Relaxed structures from a DFT study of S on P's site at the P core of the 30° Shockley partial in GaP (F-43m)

They can include metastable forms and reference structures, such as a clean host or a free molecule. Learned potentials proposed many of the starting structures, and made any amorphous part.

The defect in the dipole's cell (Ga288P287S, charge -1), relaxed in r2SCAN:
576
Lattice="20.6184 -18.908 0.9328 19.5518 18.908 -0.8187 0 0 15.4207" pbc="T T T"
P 12.018 9.045 -0.343
Ga 27.627 9.855 -0.275
P 16.532 5.893 -0.175
Ga 25.444 6.683 -0.195
P 18.744 9.035 -0.155
P 25.418 9.042 -0.199
Ga 14.262 9.824 -0.223
P 14.288 12.19 -0.196
P 21.072 2.744 -0.067
Ga 16.587 3.533 -0.111
Ga 23.288 3.534 -0.091
P 23.227 5.893 -0.144
Ga 18.764 6.674 -0.142
Ga 20.973 9.821 -0.149
P 20.981 12.182 -0.114
Ga 16.53 12.97 -0.123
Ga 23.206 12.973 -0.144
P 23.243 15.333 -0.069
Ga 14.516 0.387 0.043
Ga 21.18 0.385 0.044
P 16.593 15.331 -0.038
Ga 18.835 16.131 -0.011
P 12.318 -0.421 0.096
Ga 25.828 -2.747 0.23
Ga 12.446 -2.772 0.259
P 28.17 -6.673 0.389
Ga 10.283 -5.923 0.433
P 10.252 -3.573 0.411
P 30.427 -3.45 0.389
Ga 30.409 -5.837 0.481
P 8.069 -6.709 0.571
Ga 5.911 -2.775 0.683
Ga 32.694 -2.702 0.829
P 6.062 -0.407 0.838
Ga 3.87 0.402 0.914
P 39.63 -0.409 1.076
Ga 37.433 0.396 1.128
P 32.867 -0.356 1.232
P 4.079 2.765 1.159
Ga 6.348 3.53 1.225
P 6.394 5.897 1.327
Ga 33.165 3.604 1.443
P 33.203 5.953 1.476
Ga 8.646 6.656 1.497
P 10.955 2.688 1.634
P 30.953 2.888 1.609
Ga 28.761 6.74 1.61
P 28.743 9.086 1.63
Ga 10.896 9.858 1.559
Ga 13.197 3.513 1.734
P 13.155 5.881 1.66
P 26.562 5.907 1.723
Ga 15.395 6.67 1.738
P 15.385 9.035 1.718
Ga 24.305 9.819 1.738
P 17.72 2.746 1.837
P 24.408 2.749 1.839
Ga 19.945 3.529 1.848
Ga 26.616 3.544 1.776
P 19.885 5.888 1.792
Ga 22.11 6.674 1.784
P 22.083 9.033 1.775
Ga 17.623 9.819 1.77
P 17.641 12.182 1.806
P 24.299 12.176 1.772
Ga 19.874 12.972 1.823
P 28.887 -0.391 1.881
Ga 24.536 0.389 1.936
P 19.929 15.334 1.905
Ga 22.162 16.136 1.884
P 15.62 -0.398 2.003
P 22.325 -0.404 1.97
Ga 11.251 0.374 2.029
Ga 17.837 0.389 1.974
P 18.012 -16.143 2.125
Ga 20.237 -15.346 2.095
P 20.235 -3.545 2.103
Ga 15.76 -2.755 2.119
Ga 22.458 -2.761 2.108
P 20.299 -12.984 2.168
Ga 15.866 -12.181 2.222
Ga 22.532 -12.199 2.181
P 15.87 -9.825 2.242
P 22.553 -9.836 2.205
Ga 24.79 -9.057 2.249
Ga 18.091 -9.044 2.202
P 18.069 -6.686 2.182
P 24.781 -6.693 2.22
Ga 13.604 -5.906 2.249
Ga 20.292 -5.903 2.17
P 13.552 -3.548 2.195
P 26.975 -3.538 2.198
Ga 29.206 -2.71 2.239
S 9.158 -0.58 2.233
Ga 30.939 0.629 2.241
Ga 27.017 -5.9 2.29
P 29.283 -9.868 2.393
Ga 11.411 -9.04 2.353
P 11.386 -6.682 2.363
P 31.535 -6.668 2.444
Ga 9.175 -2.881 2.395
Ga 6.963 -5.949 2.523
P 6.963 -3.597 2.592
Ga 33.787 -5.911 2.654
P 33.839 -3.549 2.738
Ga 36.105 -2.778 2.83
P 2.772 -0.402 2.846
Ga 7.136 0.401 2.808
Ga 0.563 0.399 2.91
P 36.333 -0.419 3.035
Ga 34.142 0.361 3.13
P 7.486 2.723 3.172
P 34.25 2.752 3.326
Ga 32.095 6.733 3.417
Ga 9.772 3.442 3.497
Ga 29.887 3.7 3.547
P 9.771 5.834 3.465
P 29.859 6.024 3.538
P 12.016 9.041 3.514
Ga 12.01 6.659 3.563
Ga 14.258 9.825 3.634
Ga 27.634 9.838 3.58
P 14.35 2.735 3.701
P 27.728 2.759 3.696
Ga 16.584 3.527 3.747
P 16.528 5.888 3.681
P 23.231 5.891 3.709
Ga 18.761 6.671 3.713
Ga 25.448 6.684 3.657
P 18.742 9.032 3.7
P 25.418 9.041 3.656
Ga 20.971 9.818 3.707
P 14.28 12.194 3.661
P 20.98 12.18 3.742
Ga 16.524 12.971 3.735
Ga 23.205 12.969 3.718
Ga 27.803 0.375 3.824
P 21.075 2.744 3.783
Ga 23.289 3.531 3.76
P 16.58 15.333 3.825
P 23.245 15.332 3.794
Ga 18.822 16.132 3.845
P 18.994 -0.401 3.895
P 25.608 -0.405 3.901
Ga 14.489 0.382 3.929
Ga 21.203 0.386 3.883
P 21.341 -16.14 4.014
Ga 23.583 -15.348 4.025
P 16.896 -3.546 4.041
Ga 19.109 -2.759 4.017
P 12.263 -0.42 4.037
Ga 16.905 -15.35 4.068
P 16.965 -12.985 4.133
P 23.647 -12.985 4.109
Ga 19.187 -12.197 4.102
P 19.203 -9.835 4.126
Ga 21.431 -9.051 4.128
P 21.415 -6.69 4.106
Ga 16.951 -5.904 4.107
Ga 23.646 -5.911 4.133
P 23.591 -3.552 4.057
Ga 12.446 -2.775 4.133
Ga 25.819 -2.756 4.091
Ga 25.891 -12.207 4.176
P 12.541 -9.829 4.25
P 25.919 -9.837 4.192
Ga 14.758 -9.046 4.177
P 14.735 -6.692 4.16
P 28.173 -6.67 4.244
P 30.44 -3.446 4.239
Ga 28.163 -9.05 4.294
Ga 10.276 -5.922 4.322
Ga 30.414 -5.835 4.334
P 8.067 -6.72 4.434
P 10.244 -3.553 4.36
Ga 5.918 -2.792 4.57
Ga 32.729 -2.733 4.67
P 6.104 -0.426 4.747
Ga 31.005 0.627 4.722
Ga 3.891 0.398 4.793
P 39.595 -0.406 4.93
Ga 37.39 0.397 5.001
P 4.08 2.762 5.019
P 33.053 -0.412 5.075
Ga 6.341 3.533 5.095
P 6.392 5.899 5.18
Ga 33.185 3.609 5.273
P 33.209 5.956 5.323
P 30.988 2.872 5.425
Ga 8.644 6.659 5.356
Ga 10.895 9.859 5.415
P 10.941 2.665 5.51
P 13.15 5.871 5.519
Ga 28.756 6.738 5.491
P 28.744 9.08 5.497
Ga 13.191 3.498 5.597
Ga 26.607 3.545 5.612
P 19.888 5.888 5.646
P 26.557 5.906 5.579
Ga 15.391 6.665 5.594
Ga 22.111 6.671 5.637
P 15.383 9.031 5.571
P 22.08 9.028 5.63
Ga 17.621 9.814 5.625
Ga 24.302 9.81 5.596
P 24.292 12.164 5.633
P 29.063 -0.341 5.728
P 17.732 2.746 5.689
P 24.4 2.747 5.694
Ga 19.953 3.53 5.701
P 17.639 12.176 5.658
Ga 19.87 12.968 5.678
Ga 22.147 16.134 5.741
P 15.688 -0.409 5.824
P 22.304 -0.407 5.834
Ga 17.885 0.39 5.807
Ga 24.505 0.387 5.812
P 19.92 15.329 5.756
P 18.001 -16.141 5.982
Ga 20.229 -15.345 5.952
P 20.295 -12.983 6.023
Ga 22.529 -12.196 6.036
P 18.069 -6.686 6.037
Ga 20.291 -5.904 6.025
P 13.587 -3.573 6.035
P 20.233 -3.546 5.958
Ga 15.786 -2.767 5.966
Ga 22.454 -2.763 5.964
Ga 11.169 0.347 6.028
Ga 15.87 -12.179 6.073
P 15.872 -9.825 6.096
P 22.553 -9.832 6.06
Ga 24.791 -9.051 6.108
Ga 18.091 -9.044 6.057
P 24.787 -6.685 6.077
Ga 13.624 -5.929 6.096
Ga 27.026 -5.887 6.144
P 26.996 -3.519 6.051
Ga 29.234 -2.677 6.087
P 29.281 -9.867 6.248
Ga 11.426 -9.089 6.193
P 11.42 -6.748 6.192
P 31.531 -6.667 6.301
Ga 6.956 -5.97 6.388
Ga 9.162 -2.891 6.384
Ga 33.782 -5.909 6.518
P 6.951 -3.625 6.476
P 33.825 -3.545 6.614
Ga 36.086 -2.765 6.694
P 2.739 -0.403 6.687
Ga 0.545 0.403 6.744
Ga 7.076 0.399 6.759
P 36.263 -0.401 6.92
Ga 34.055 0.423 7.046
P 7.461 2.733 7.04
P 9.16 -0.605 7.082
P 34.234 2.789 7.192
P 9.767 5.841 7.321
Ga 32.096 6.712 7.274
Ga 9.76 3.453 7.36
Ga 29.893 3.591 7.383
P 29.875 5.948 7.385
Ga 12.009 6.662 7.419
P 12.015 9.042 7.368
Ga 27.626 9.833 7.438
P 27.708 2.772 7.543
P 16.536 5.895 7.535
Ga 25.443 6.674 7.515
P 25.415 9.031 7.512
Ga 14.259 9.822 7.488
P 14.284 12.188 7.514
Ga 27.877 0.42 7.62
P 14.377 2.738 7.552
P 21.075 2.743 7.641
Ga 16.6 3.537 7.598
Ga 23.29 3.531 7.618
P 23.226 5.889 7.566
Ga 18.766 6.674 7.567
P 18.741 9.033 7.556
Ga 20.969 9.817 7.563
P 20.971 12.176 7.598
Ga 16.526 12.968 7.587
Ga 23.194 12.963 7.575
P 25.663 -0.394 7.73
Ga 21.194 0.384 7.749
P 16.584 15.329 7.671
P 23.215 15.321 7.651
Ga 18.822 16.131 7.698
P 12.476 -0.449 7.828
P 18.989 -0.401 7.76
Ga 14.63 0.39 7.75
P 21.336 -16.138 7.868
Ga 16.902 -15.343 7.928
Ga 23.579 -15.345 7.885
P 16.9 -3.55 7.902
P 23.596 -3.544 7.911
Ga 19.112 -2.759 7.875
Ga 25.826 -2.747 7.94
P 16.961 -12.979 7.99
P 23.644 -12.983 7.963
Ga 19.185 -12.194 7.959
Ga 25.892 -12.215 8.037
P 19.202 -9.831 7.983
P 25.918 -9.843 8.049
Ga 14.755 -9.056 8.034
Ga 21.43 -9.048 7.984
P 14.737 -6.701 8.021
P 21.416 -6.687 7.962
Ga 16.952 -5.908 7.966
Ga 23.648 -5.905 7.988
Ga 12.497 -2.816 7.977
P 12.54 -9.848 8.112
P 28.169 -6.671 8.1
P 30.426 -3.448 8.099
Ga 28.16 -9.051 8.151
Ga 10.323 -6.064 8.155
Ga 30.409 -5.836 8.192
P 10.351 -3.753 8.165
P 8.074 -6.736 8.289
Ga 5.872 -2.782 8.425
Ga 32.695 -2.7 8.538
P 5.919 -0.414 8.611
Ga 3.767 0.416 8.666
P 39.608 -0.408 8.773
Ga 37.417 0.398 8.83
P 32.87 -0.354 8.94
P 4.061 2.769 8.882
Ga 6.34 3.52 8.97
P 6.389 5.891 9.046
Ga 33.165 3.604 9.155
P 33.201 5.953 9.192
Ga 8.642 6.657 9.216
P 10.992 2.687 9.34
P 30.953 2.887 9.32
Ga 28.76 6.728 9.321
P 28.748 9.071 9.342
Ga 10.894 9.859 9.27
P 9.226 -0.616 9.365
Ga 13.217 3.524 9.444
P 13.164 5.889 9.369
P 26.56 5.901 9.435
Ga 15.402 6.676 9.449
P 15.387 9.039 9.428
Ga 24.305 9.817 9.449
P 17.734 2.749 9.546
Ga 26.615 3.539 9.488
P 19.89 5.891 9.502
Ga 22.113 6.674 9.494
P 22.084 9.032 9.485
Ga 17.623 9.82 9.481
P 17.635 12.181 9.516
P 24.302 12.172 9.482
Ga 19.866 12.969 9.535
P 28.887 -0.391 9.593
Ga 24.534 0.388 9.649
P 24.406 2.746 9.55
Ga 19.954 3.533 9.557
P 19.908 15.329 9.616
Ga 22.132 16.133 9.6
P 15.698 -0.405 9.707
P 22.323 -0.404 9.685
Ga 11.325 0.356 9.696
Ga 17.89 0.392 9.683
P 18.004 -16.141 9.834
Ga 20.228 -15.342 9.807
P 20.235 -3.544 9.817
Ga 15.793 -2.764 9.827
Ga 22.458 -2.761 9.82
P 20.294 -12.981 9.878
Ga 15.865 -12.182 9.934
Ga 22.527 -12.196 9.893
P 22.55 -9.833 9.916
Ga 18.089 -9.044 9.914
P 18.069 -6.686 9.897
P 24.779 -6.692 9.933
Ga 20.292 -5.903 9.882
P 13.597 -3.576 9.907
P 26.973 -3.536 9.909
P 15.869 -9.826 9.957
Ga 24.788 -9.056 9.964
Ga 13.626 -5.932 9.958
Ga 27.015 -5.899 10.001
Ga 9.215 -2.905 10.037
Ga 29.205 -2.709 9.95
Ga 30.94 0.629 9.953
P 29.28 -9.867 10.104
Ga 11.432 -9.103 10.066
P 11.431 -6.769 10.076
P 31.533 -6.667 10.154
Ga 6.966 -5.946 10.235
P 6.982 -3.599 10.298
Ga 33.785 -5.911 10.364
P 33.837 -3.548 10.448
Ga 36.102 -2.777 10.542
Ga 7.233 0.336 10.48
P 2.677 -0.407 10.566
Ga 0.499 0.405 10.623
P 36.333 -0.418 10.747
Ga 34.142 0.362 10.843
P 7.515 2.685 10.879
P 34.247 2.753 11.04
Ga 32.097 6.729 11.141
Ga 9.794 3.437 11.203
P 9.779 5.833 11.168
P 12.017 9.045 11.222
Ga 29.887 3.699 11.26
P 29.859 6.022 11.252
Ga 12.014 6.665 11.271
Ga 14.26 9.829 11.344
Ga 27.634 9.837 11.287
P 14.37 2.744 11.407
P 27.728 2.759 11.409
P 16.536 5.895 11.39
P 23.231 5.891 11.42
Ga 18.766 6.675 11.423
Ga 25.448 6.684 11.368
P 18.744 9.035 11.41
P 25.419 9.039 11.365
Ga 20.972 9.82 11.417
P 14.279 12.197 11.372
P 20.979 12.18 11.45
Ga 16.523 12.972 11.447
Ga 23.203 12.972 11.423
Ga 27.802 0.375 11.537
P 21.075 2.745 11.497
Ga 16.595 3.535 11.453
Ga 23.289 3.532 11.473
P 16.576 15.333 11.538
P 23.242 15.331 11.491
P 18.997 -0.399 11.626
P 25.606 -0.404 11.615
Ga 14.547 0.388 11.598
Ga 21.205 0.387 11.604
Ga 18.816 16.132 11.561
P 21.325 -16.137 11.727
Ga 23.57 -15.341 11.745
Ga 19.112 -2.757 11.735
P 12.363 -0.421 11.669
Ga 16.902 -15.348 11.781
P 16.962 -12.983 11.847
P 23.64 -12.979 11.821
Ga 19.185 -12.195 11.815
P 19.2 -9.833 11.84
Ga 21.429 -9.049 11.84
P 21.413 -6.689 11.82
Ga 16.952 -5.903 11.826
Ga 23.644 -5.909 11.845
P 16.9 -3.545 11.766
P 23.589 -3.55 11.771
Ga 12.46 -2.781 11.813
Ga 25.818 -2.755 11.804
Ga 25.89 -12.212 11.895
P 25.918 -9.841 11.904
Ga 14.758 -9.046 11.896
P 14.737 -6.692 11.885
P 12.544 -9.836 11.987
Ga 28.161 -9.05 12.006
P 28.172 -6.67 11.954
Ga 10.302 -5.962 11.988
Ga 30.413 -5.835 12.045
P 10.285 -3.625 11.98
P 30.44 -3.446 11.95
P 8.078 -6.724 12.136
Ga 5.908 -2.76 12.26
Ga 32.73 -2.733 12.382
P 6.023 -0.399 12.397
Ga 31.007 0.626 12.434
Ga 3.843 0.398 12.467
P 39.579 -0.406 12.659
Ga 37.38 0.396 12.722
P 4.077 2.759 12.722
P 33.056 -0.413 12.789
Ga 6.359 3.495 12.797
P 6.398 5.876 12.887
Ga 33.185 3.61 12.99
P 33.209 5.957 13.046
P 30.988 2.871 13.138
Ga 8.647 6.651 13.061
Ga 10.895 9.858 13.124
P 10.984 2.69 13.198
P 13.164 5.889 13.224
Ga 28.756 6.746 13.203
P 28.743 9.089 13.209
P 9.082 -0.55 13.25
Ga 13.204 3.522 13.298
Ga 26.607 3.548 13.324
P 26.558 5.91 13.291
Ga 15.4 6.676 13.302
Ga 22.112 6.674 13.348
P 15.389 9.04 13.281
P 22.084 9.032 13.34
Ga 17.625 9.82 13.335
Ga 24.305 9.819 13.303
P 24.301 12.174 13.334
P 29.064 -0.341 13.439
P 17.727 2.748 13.403
P 24.4 2.749 13.406
Ga 19.95 3.531 13.414
P 19.888 5.89 13.357
P 17.643 12.181 13.368
Ga 19.875 12.971 13.387
Ga 22.158 16.136 13.442
Ga 17.86 0.391 13.534
Ga 24.504 0.389 13.527
P 19.928 15.332 13.465
P 15.652 -0.399 13.554
P 22.302 -0.406 13.554
Ga 11.162 0.338 13.559
P 17.996 -16.142 13.695
Ga 20.224 -15.344 13.666
P 20.294 -12.982 13.736
Ga 22.527 -12.194 13.75
Ga 20.289 -5.903 13.74
P 20.231 -3.544 13.677
Ga 15.769 -2.756 13.681
Ga 22.453 -2.762 13.679
Ga 15.87 -12.177 13.789
P 15.871 -9.822 13.815
P 22.553 -9.831 13.771
Ga 24.791 -9.051 13.818
Ga 18.09 -9.042 13.772
P 18.067 -6.684 13.756
P 24.787 -6.685 13.787
Ga 13.611 -5.908 13.812
P 13.565 -3.552 13.753
P 26.996 -3.52 13.762
Ga 29.234 -2.678 13.799
Ga 11.418 -9.056 13.92
P 11.402 -6.708 13.92
Ga 27.026 -5.887 13.855
Ga 9.162 -2.759 13.899
P 29.282 -9.871 13.957
P 31.531 -6.667 14.011
Ga 6.963 -5.94 14.081
P 6.977 -3.6 14.147
Ga 33.782 -5.909 14.229
P 33.826 -3.546 14.327
Ga 36.088 -2.766 14.409
P 2.751 -0.403 14.398
Ga 7.268 0.355 14.356
Ga 0.557 0.401 14.465
P 36.265 -0.403 14.643
P 7.492 2.71 14.745
Ga 34.057 0.421 14.762
P 34.236 2.785 14.905
Ga 9.767 3.449 15.037
P 9.776 5.84 15.026
Ga 32.09 6.73 14.991
Ga 29.893 3.596 15.094
P 29.874 5.954 15.097
Ga 12.013 6.664 15.124
Ga 27.878 0.422 15.33
P 14.359 2.742 15.262
P 27.71 2.775 15.253
P 25.666 -0.393 15.44
P 18.967 -0.399 15.482
P 21.341 -16.139 15.576
Ga 16.904 -15.345 15.642
Ga 23.585 -15.347 15.586
P 16.883 -3.541 15.619
P 23.598 -3.544 15.622
Ga 19.099 -2.757 15.59
P 16.964 -12.981 15.703
P 23.647 -12.984 15.672
Ga 19.187 -12.195 15.672
Ga 25.896 -12.218 15.736
P 19.205 -9.833 15.694
Ga 14.749 -9.042 15.749
Ga 21.432 -9.048 15.695
P 14.723 -6.685 15.737
P 21.418 -6.687 15.673
Ga 16.941 -5.9 15.68
Ga 23.65 -5.905 15.698
P 12.53 -9.822 15.835
P 25.92 -9.845 15.755
Ga 28.162 -9.054 15.858
